DFT results

compound & symmetry & case & theory & remark & electron effective mass [electron masses] & expt. \\
\hline
calcium thiosilicate (Ca$_{2}$SiS$_{4}$) & P2$_{1}$/m, no. 11 & - & GGA-PBEsol & - & 0.59 & - \\
GaAl$_{3}$P$_{2}$Sb$_{2}$ & Amm2, no. 38 & -1% strain applied along the [001] axis & r2SCAN+D3(BJ) & - & 0.20 & - \\
niobium pentoxide (Nb$_{2}$O$_{5}$) & P-1, no. 2 & at 12 GPa & LDA & - & 1.36 & Nb2O5 (phase not stated) at ambient pressure: electron mass = 3 m_e (density-of-states) \\
BaHfSe$_{3}$ & I4/mcm, no. 140 & - & r²SCAN & - & 0.32 & - \\
PbCd2ZnSe4 & Pm & - & optB88-vdW & - & 0.16 & - \\
Fe2As2N3Br3 & P1 & - & r²SCAN & doubtful & 0.51 & - \\
BaGa$_{4}$O$_{7}$ & Pmn2$_{1}$, no. 31 & (001)-plane biaxial strain: -0.5% & GGA-PBEsol & - & 0.33 & - \\
Bi$_{2}$GaS$_{4}$I & C2/m, no. 12 & - & HLE17 & - & 0.43 & - \\
Pb$_{3}$Nb$_{2}$O$_{8}$ & R-3m, no. 166 & - & GGA-PBEsol & - & 1.45 & - \\
Sr$_{2}$CaCl$_{6}$ & C2/m, no. 12 & - & GGA-PBEsol & - & 1.00 & - \\
kyanite (Al$_{2}$SiO$_{5}$) & - & +2% biaxial strain parallel to (001), zero out-of-plane strain & GGA-PBEsol & doubtful: a label or description may not fit the structure that was computed & 0.39 & - \\
BaMg$_{3}$Ge$_{8}$O$_{20}$ & Pm, no. 6 & - & SG4 & - & 0.30 & - \\
Ag2ZnSiSSe3 & Cm & on the lattice of Ag2CdSiSSe3 & GGA-PBEsol & doubtful: the gap is so narrow that the bands may be inverted & 0.07 & - \\
Se$_{2}$S & P2$_{1}$, no. 4 & (001)-plane biaxial strain: -3.6% & r2SCAN+D3(BJ) & doubtful: it relaxed to a cell whose proportions differ from the given one's by over 8% & 0.39 & - \\
RuF2Cl2 & Cmmm & - & MS-PBEl & not the ground state & 2.48 & - \\
C18H16Cl2N4O2Se2 & P-1 & - & HSE06+D3 & - & 2.34 & - \\
Hf$_{3}$PtS$_{8}$ & P-3m1, no. 164 & - & rev-vdW-DF2 & - & 0.56 & - \\
MgHCl & P63/mmc & - & LDA & - & 0.38 & - \\
C$_{6}$H$_{14}$O$_{5}$ & C2, no. 5 & at 6 GPa & mBEEF & doubtful & 1.61 & - \\
C8H6Te2 & P21/c & - & r2SCAN+D3(BJ) & doubtful & 1.99 & - \\
ZnAl$_{4}$Sb$_{4}$S & R3m, no. 160 & - & r²SCAN & - & 0.19 & - \\
C$_{4}$O$_{2}$Se$_{4}$ & P2$_{1}$/c, no. 14 & (010)-plane biaxial strain: -0.75% & r2SCAN+D3(BJ) & - & 2.35 & - \\
CdZnTe2 & P-4m2 & +3% uniaxial strain along [110] & AM05 & - & 0.07 & - \\
h-boron nitride & P6$_{3}$/mmc, no. 194 & - & LDA & - & 0.48 & - \\
Hf$_{2}$Sn$_{3}$S$_{4}$Se$_{6}$ & P3m1, no. 156 & (0001)-plane biaxial strain: -0.75% & rev-vdW-DF2 & doubtful: the gap is so narrow that the bands may be inverted & 0.46 & - \\
Al$_{2}$Ga$_{6}$P$_{2}$Sb$_{5}$As & Cm, no. 8 & - & r²SCAN & doubtful: the gap is so narrow that the bands may be inverted & 0.07 & - \\
HgCaBaP2 & Cmc21 & - & GGA-PBEsol & - & 0.17 & - \\
Al5Sb3Se3 & Pmm2 & - & r²SCAN & - & 0.25 & - \\
Cs$_{3}$PO$_{2}$S$_{2}$ & Imm2, no. 44 & - & r²SCAN & - & 0.45 & - \\
Y$_{2}$C$_{3}$N$_{6}$ & C2/m, no. 12 & +2% strain applied along the [010] axis & GGA-PBEsol & - & 0.79 & - \\
Ga$_{5}$AlB$_{2}$N$_{8}$ & P3m1, no. 156 & - & r²SCAN & - & 0.31 & - \\
Li5HF4 & R-3m & - & HSE06 & - & 0.70 & - \\